DFT results

## 3C-SiC (space group F-43m), B on Si's site next to a vacancy of C, 3C polytype, charge +1, C3v symmetry
HSE06 at r2SCAN's lattice results
interatomic distance d_B–C from the defect B, averaged over 3 adjacent C atoms: 1.637 Å